compound, space group, case, theory, volume [Å³/atom]
GeO8Ti2Zr, No. 65, -, PET-OMAD-S (machine-learned potential), 11
PbSn3Te4, Cmmm, -, DFT (PBEsol), 32
antiperovskite Sr3SnO, Pm-3m, -, DFT (LDA), 25
Hf-Pd-Zn compound HfPdZn4, No. 123, -, PET-MAD-S 1.6 (machine-learned potential), 15
Sr-Mg-Bi compound SrMg2Bi2, No. 139, +2% biaxial strain in the (001) plane, optB88-vdW, 32
Pd-Zn-Cd-Sn compound Pd4Zn2CdSn, No. 123, -, GAM, 17
Ta-Ni-Sn compound TaNi6Sn, No. 123, +1% biaxial strain in the (110) plane, DFT (r2SCAN), 12
WH, P63/mmc, -1.5% biaxial strain in the (0001) plane, DFT (r2SCAN), 9
ordered Hf0.75Ti0.25O2, No. 12, -, PET-OMat-S (machine-learned potential), 12
Zr-Ni-Cu-Al compound ZrNiCuAl, No. 216, -, r2SCAN-L, 15
ordered Cs1.5Rb0.5LiP, No. 6, +1.5% uniaxial strain along [100], DFT (r2SCAN), 35
Br6F3Lu2Y, No. 12, +0.5% uniaxial strain along [001], r2SCAN+D3(BJ), 28